Computed values

Compound; Space group; Case; Functional; Remark; Result
ceria (cerium(IV) oxide); Fm-3m, #225; substitutional vanadium impurity at the Ce site; G0W0 from r2SCAN + r2SCAN relaxation energies; "less sure for a partly filled d or f shell; r2SCAN misplaces the host's 4f levels; the host's gap may be too narrow; not converged with the cell's size; not checked against measurements"; transition level above valence band (+2/+1) 0.21 eV
Ge4Se3S; P-1; Rh on Ge's site, an ordered alloy, on the 2i site with 1 S + 2 Se neighbours at a mean 2.53 Å; G0W0 from r2SCAN + r2SCAN+rVV10 relaxation energies; "less sure for a partly filled d or f shell; a lower state may be missing; not converged with the cell's size; not checked against measurements"; "transition level above valence band (+1/0) 0.50 eV; transition level above valence band (0/-1) 0.83 eV"
4H-SiC; P63mc; Cl on C's site next to P on C's site, in its lowest form at each charge; DD-r2SCAN; "the pair may not be bound; its two charges lie on unlike sites or axes; not checked against measurements"; "transition level above valence band (+1/0) 2.64 eV; pressure coefficient of the transition level's height above the valence band (+1/0) 6 meV/GPa; pressure coefficient of the transition level's depth below the conduction band (+1/0) -3 meV/GPa"
quartz (silicon dioxide); P3221, #154; defect pair of a substitutional B impurity at the Si site and a substitutional N impurity at the O site, energetically preferred configuration in each charge state; DD-r2SCAN; "the spin is unsure; its two charges lie on unlike sites or axes; not checked against measurements"; "transition level above valence band (+1/0) 3.75 eV; pressure coefficient of the transition level's height above the valence band (+1/0) 117 meV/GPa; pressure coefficient of the transition level's depth below the conduction band (+1/0) 12 meV/GPa"
baddeleyite-type hafnium dioxide; -; defect pair of a substitutional Nb impurity at the Hf site and a substitutional S impurity at the O site, energetically preferred configuration in each charge state; DD-r2SCAN; not checked against measurements; "transition level above valence band (0/-1) 4.67 eV; pressure coefficient of the transition level's height above the valence band (0/-1) 20 meV/GPa; pressure coefficient of the transition level's depth below the conduction band (0/-1) -12 meV/GPa"
rhombohedral bismuth(III) telluride; -; substitutional Li impurity at the Bi site; r2SCAN+rVV10 with HSE06 band edges + a hydrogenic model with r2SCAN's band mass; "spin-orbit coupling matters here, and is left out; this method missed its lab check"; "transition level above valence band (0/-1) 0.00 eV; transition level below conduction band (0/-1) 0.84 eV; transition level above valence band (-1/-2) 0.00 eV; transition level below conduction band (-1/-2) 0.84 eV"
rhombohedral barium titanium oxide; -; substitutional Ir impurity at the Ti site; DD-RSH-CAM; "spin-orbit coupling matters here, and is left out; less sure for a partly filled d or f shell; a charge may not be stable"; "transition level above valence band (+1/0) 2.31 eV; transition level below conduction band (+1/0) 2.88 eV; transition level above valence band (0/-1) 2.41 eV; transition level below conduction band (0/-1) 2.79 eV"
zincblende zinc(II) sulfide; F-43m, #216; interstitial As atom; r2SCAN with HSE06 band edges; "a lower state may be missing; an unsure finite-size correction; may be too deep; a charge may not be stable; the host's gap may be too narrow; the guest may have taken a host atom's site"; "transition level above valence band (+3/+2) 0.60 eV; transition level below conduction band (+3/+2) 2.78 eV"
Al2SbAs; P-4m2, #115; substitutional Nb impurity at the Al site, ordered phase of the alloy; DFT-HSE06; "spin-orbit coupling matters here, and is left out; less sure for a partly filled d or f shell"; "transition level above valence band (+1/0) 0.29 eV; transition level below conduction band (+1/0) 1.05 eV"
germanium-I; -; defect pair of substitutional As and substitutional Bi, spin state with total moment 1 μB for defect charge +1 and 0 μB for defect charge 0; DFT-HSE06; "one charge is never the lowest (negative U); it has rearranged away from the named sites"; "transition level above valence band (+1/0) 0.17 eV; transition level below conduction band (+1/0) 0.63 eV"
wurtzite aluminum nitride; P63mc, #186; substitutional Cl impurity at the N site, spin state with total moment 0 μB for defect charge 0 and 1 μB for defect charge -1; DD-r2SCAN; -; "transition level above valence band (0/-1) 5.84 eV; transition level below conduction band (0/-1) 0.81 eV"
periclase (magnesia); -; substitutional Au impurity at the Mg site, spin state with total moment 1 μB for defect charge +2 and 2 μB for defect charge +1; DFT-r2SCAN; "the spin is unsure; this method missed its lab check"; "transition level above valence band (+2/+1) 0.68 eV; transition level below conduction band (+2/+1) 5.01 eV"
alpha-stannous oxide; -; substitutional F impurity at the O site; DD-RSH-CAM + a hydrogenic model with r2SCAN's band mass; "an unsure finite-size correction; the host's gap may be too wide; this method missed its lab check"; transition level above valence band (+1/0) 0.55 eV
MgZn7Se8; F-43m, #216; interstitial B atom, ordered phase of the alloy; DFT-HSE06; "a lower state may be missing; the guest may have taken a host atom's site; the host's gap may be too narrow; this method missed its lab check"; "transition level above valence band (+3/+1) 1.08 eV; transition level below conduction band (+3/+1) 1.41 eV"
rutile MgF2; P42/mnm; Au on Mg's site; DD-RSH-CAM; "spin-orbit coupling matters here, and is left out; less sure for a partly filled d or f shell; the host's gap may be too wide; this method missed its lab check"; "transition level above valence band (+1/0) 5.82 eV; transition level below conduction band (+1/0) 8.40 eV; transition level above valence band (0/-1) 8.42 eV; transition level below conduction band (0/-1) 5.79 eV; transition level above valence band (-1/-3) 12.15 eV; transition level below conduction band (-1/-3) 2.06 eV"
interstitially incorporated Ir in H-containing amorphous SiBCN (8% H); -; averaged over cells with only the lowest-energy site of each counted; DD-PBE0 on r2SCAN geometries; "not checked against measurements; the glass is a bond-switching model; the guest binds to a flaw of the glass in some cells; an electronic state is unsure; a charge between them is left out, as it didn't stay on the guest"; transition level above valence band (+1/-1) 2.01 eV
Sb dissolved interstitially in a-Si:H with 10% H; -; averaged over cells with only the lowest-energy site of each counted; DFT-r2SCAN; "not checked against measurements; a learned potential made the glass; a charge between them is left out, as it didn't stay on the guest"; transition level above valence band (+1/-1) 0.61 eV
ZnTe; F-43m; Nb on Zn's site; r2SCAN+rVV10 with HSE06 band edges; "spin-orbit coupling matters here, and is left out; less sure for a partly filled d or f shell"; "transition level above valence band (+1/0) 1.46 eV; transition level below conduction band (+1/0) 0.87 eV"
MgZnO2; Pmc21; Nb on Mg's site, an ordered alloy; DFT-HSE06; "a less sure level; less sure for a partly filled d or f shell; the host's gap may be too narrow"; "transition level above valence band (+3/+2) 2.48 eV; transition level below conduction band (+3/+2) 1.38 eV"
InAl3P4; P-43m, #215; interstitial Si atom, ordered phase of the alloy; DD-RSH-CAM; "a lower state may be missing; a charge may not be stable; this method missed its lab check"; "transition level above valence band (-1/-2) 2.42 eV; transition level below conduction band (-1/-2) 0.13 eV"
wurtzite gallium(III) nitride; -; substitutional Nb impurity at the Ga site, energetically preferred configuration in each charge state; HSEsol; not checked against measurements; "transition level above valence band (+1/0) 3.07 eV; pressure coefficient of the transition level's height above the valence band (+1/0) 5 meV/GPa; pressure coefficient of the transition level's depth below the conduction band (+1/0) 32 meV/GPa"
GaAl7N8; Cm, #8; substitutional Ir impurity at the Al site, atomically ordered alloy, substitution at the 4b Wyckoff site, 4 neighbouring N atoms, average site–N distance 1.89 Å; DFT-HSE06; "spin-orbit coupling matters here, and is left out; less sure for a partly filled d or f shell; the host's gap may be too narrow"; "transition level above valence band (+2/+1) 1.49 eV; transition level below conduction band (+2/+1) 3.74 eV; transition level above valence band (+1/0) 2.19 eV; transition level below conduction band (+1/0) 3.04 eV; transition level above valence band (0/-1) 3.17 eV; transition level below conduction band (0/-1) 2.06 eV"
Si2CN4; Aea2; Mo on C's site; r2SCAN with HSE06 band edges; "less sure for a partly filled d or f shell; a charge may not be stable; an unsure finite-size correction; the carriers may be the host's own; the host's gap may be too narrow"; "transition level above valence band (-3/-4) 5.71 eV; transition level below conduction band (-3/-4) 0.07 eV"
ruthenium substituting for tungsten next to one hydrogen adatom in free-standing monolayer 2H-WS2; -; -; rev-vdW-DF2; such values missed their lab check; "transition level above valence band (+1/0) 0.79 eV; transition level below conduction band (+1/0) 1.08 eV; transition level relative to the vacuum level (+1/0) -5.14 eV; transition level above valence band (0/-1) 1.60 eV; transition level below conduction band (0/-1) 0.26 eV; transition level relative to the vacuum level (0/-1) -4.33 eV"
ScAl7N8; Cm; Ce on Al's site, an ordered alloy, on the 2a site with 4 N neighbours at a mean 1.91 Å; DFT-HSE06; "less sure for a partly filled d or f shell; the host's gap may be too narrow; not checked against measurements"; "transition level above valence band (+1/0) 2.49 eV; transition level below conduction band (+1/0) 2.85 eV; transition level above valence band (0/-1) 5.06 eV; transition level below conduction band (0/-1) 0.29 eV"
α-arsenic(III) telluride; -; substitutional Pb impurity at the As site, Wyckoff position 4i, 3-fold coordinated by Te, average bond length 2.67 Å; DFT-HSE06; "not converged with the cell's size; spin-orbit coupling matters here, and is left out; a charge may not be stable; this method missed its lab check"; "transition level above valence band (+1/-1) 0.06 eV; transition level below conduction band (+1/-1) 0.67 eV"
C; Fd-3m; Al on C's site next to Be on C's site, in its lowest form at each charge; DFT-r2SCAN; -; "transition level above valence band (0/-1) 0.91 eV; pressure coefficient of the transition level's height above the valence band (0/-1) 3 meV/GPa; pressure coefficient of the transition level's depth below the conduction band (0/-1) 2 meV/GPa"
HZO; Pc, #7; defect pair of a substitutional F impurity at the O site and a substitutional La impurity at the Hf site, ordered alloy, lowest-energy configuration for each charge state; DFT-HSE06; not checked against measurements; "transition level above valence band (-1/-2) 5.29 eV; pressure coefficient of the transition level's height above the valence band (-1/-2) 13 meV/GPa; pressure coefficient of the transition level's depth below the conduction band (-1/-2) -2 meV/GPa"
Ge4SeS3; P-1, #2; substitutional Si impurity at the S site, atomically ordered alloy, substitution at the 2i Wyckoff site, 3 neighbouring Ge atoms, average site–Ge distance 2.44 Å; G0W0 from r2SCAN + r2SCAN+rVV10 relaxation energies; "a charge may not be stable; not converged with the cell's size; not checked against measurements"; transition level above valence band (+4/+2) 0.08 eV
zinc-blende CdTe; F-43m; vacancy of Te next to interstitial H, in its lowest form at each charge; DD-r2SCAN; not checked against measurements; "transition level above valence band (+1/-1) 1.49 eV; pressure coefficient of the transition level's height above the valence band (+1/-1) -124 meV/GPa; pressure coefficient of the transition level's depth below the conduction band (+1/-1) 207 meV/GPa"
3R-MoS2; R3m; Br on S's site, on the 3a site with 3 Mo neighbours at a mean 2.40 Å; DD-RSH-CAM; this method missed its lab check; "transition level above valence band (+1/0) 0.85 eV; transition level below conduction band (+1/0) 0.47 eV"
A-lanthanum(III) oxide; -; interstitial Zn atom; DFT-HSE06; "r2SCAN misplaces the host's 4f levels; a lower state may be missing; the host's gap may be too narrow; this method missed its lab check"; "transition level above valence band (0/-1) 4.45 eV; transition level below conduction band (0/-1) 0.78 eV; transition level above valence band (-1/-3) 4.71 eV; transition level below conduction band (-1/-3) 0.53 eV"